formula  space group  theory  remark  ΔEf [eV atom⁻¹]  measured
MnPd2Cu  Fm-3m  PBEsol  -  -0.16  -
Mo3Ta4Nb2  #164  TM  doubtful: it includes the strain energy of another functional's geometry  -0.09  -
Al2GaIn3Sb6  #156  PET-MAD-S 1.6+D3(BJ) (machine-learned potential)  -  -0.19  -
orthorhombic HgO  -  r2SCAN+D3(BJ)  -  -0.41  formation enthalpy = -90.83 kJ/mol (montroydite (red, orthorhombic), 298.15 K)
In5Al3As8  Cm  r2SCAN+SOC  doubtful: it includes the strain energy of another functional's geometry  -0.47  -
In3Au2Sb  #160  HSE06  doubtful: it includes the strain energy of another functional's geometry  -0.18  -
AgBTeSe  #24  SevenNet-l3i5 (machine-learned potential)  -  0.04  -
Al3B2As5  #44  PET-MAD-S 1.6 (machine-learned potential)  -  -0.24  -